DFT results

double perovskite NaCa<sub>2</sub>IO<sub>6</sub>, Li replacing Ca (Li<sub>Ca</sub>) by r²SCAN with HSE06 band edges (remark: further charges may be stable) → unpaired-spin count for q = 0 1, unpaired-spin count for q = -1 0.00
chalcopyrite silver selenogallate, Se vacancy defect (Vac<sub>Se</sub>) by r²SCAN+rVV10 with HSE06 band edges → unpaired-spin count for q = +2 0.00, unpaired-spin count for q = 0 0.00, unpaired-spin count for q = -1 1
Ca<sub>4</sub>Ta<sub>2</sub>O<sub>9</sub> (space group #14), La replacing Ca (La<sub>Ca</sub>), Wyckoff 4e, x = 0.29, y = 0.5, z = 0.77 by r²SCAN with HSE06 band edges (remark: further charges may be stable) → unpaired-spin count for q = +1 0.00, unpaired-spin count for q = 0 1
Ca<sub>2</sub>BiF (space group #14), O replacing Bi (O<sub>Bi</sub>) by r²SCAN+rVV10 with HSE06 band edges → unpaired-spin count for q = +1 0.00, unpaired-spin count for q = 0 1, unpaired-spin count for q = -1 0.00